Calculated properties

[BEEF-vdW] CoPdNi2 (No. 166): energy of formation = 0.06 eV per atom
[r2SCAN] V6GaNi (No. 200), 1 + 1 superlattice: energy of formation = -0.19 eV per atom
[PBEsol] Y4C2SeS (No. 160), 1 + 1 superlattice: energy of formation = -1.23 eV per atom
[LDA+SOC] LaCePt8 (No. 129), 2 + 2 superlattice: energy of formation = -0.47 eV per atom
[PBEsol] Ti2HfTaC2N2 (No. 12), 2 + 2 superlattice: energy of formation = -1.33 eV per atom
[RPA@r2SCAN] ScRh2NiB (No. 123): energy of formation = -0.70 eV per atom
[HSE06] CaMgCu2 (P4/mmm) (remark: doubtful: it includes the strain energy of another functional's geometry): energy of formation = -0.04 eV per atom
[r2SCAN] RuPt4Au (No. 38): energy of formation = 0.13 eV per atom